Simulation summary

Formula	Symmetry	Case	Functional	Remark	Result
the reaction Si3H8* → SiH3SiH2* + SiH3* on Si-terminated IrSi(011) (axes b < a < c) precovered with 2.5 CH2CHCH2 per nm²	-	1.57 nm² cell	harmonic transition-state theory on rev-vdW-DF2	this method missed its lab check on clean surfaces' barriers; it may split as it lands; the layer rearranges into a higher form than its reference, and a lower one may exist; the path may rise further; only an estimate, as no saddle converged; further bonds break past the saddle	lg(k_fwd/s⁻¹) at 200 °C 4.2; lg(k_fwd/s⁻¹) at 300 °C 5.5; lg(k_fwd/s⁻¹) at 400 °C 6.4
surface-fluorinated β-Ga2O3(010), 11.6 F nm⁻²	-	ligand transfer F* + BCl3 → Cl* + BFCl2, which hands Cl to a top Ga atom (originally bonded to 3 F and 2 O), in-plane supercell area: 1.37 nm2	RPBE//r²SCAN+rVV10	not checked against measurements; the surface is metastable, as it has a lower form	most strongly bound state energy found, relative to the isolated reactants -0.37 eV
Rh	Fm-3m	random distribution of Zr on the Rh sublattice, 5.8 defects per 100 lattice sites	DFT (PBEsol)	-	typical spacing from one zirconium atom to the closest other zirconium atom 3.47 angstrom; typical d_NN(Zr→Rh) 2.66 angstrom; typical spacing from one rhodium atom to the closest other rhodium atom 2.64 angstrom
HCHO adsorbed on Ru(0001) precovered with 1.3 hfac per nm²	-	1.59 nm² cell, hfac: hexafluoroacetylacetonate	rev-vdW-DF2	-	nearest-neighbour C_ads–Ru_surf distance 2.14 angstrom; nearest-neighbour O_ads–Ru_surf distance 2.12 angstrom; d_C–H of the adsorbed species 1.10 angstrom; d_C–O of the adsorbed species 1.41 angstrom